1. Ni₂AsSe₂ (P6₃/mmc, No. 194), freestanding sheet, 1 layer thick: SCAN+rVV10 workfunction 5.31 eV